{"formula": "Sn7C", "sg": "P-43m", "case": "-3% biaxial strain in the (001) plane", "xc": "DFT (PBE)", "lowest ω_opt(Γ) (< 0 if imaginary) [1/cm]": 32.35}
{"formula": "ordered CuGa0.5Al0.5Se2", "sg": "I-4", "case": "uniaxial strain ε = +3% along [100]", "xc": "DFT (PBE)", "hole conductivity effective mass (directional harmonic mean) [m₀]": 0.205}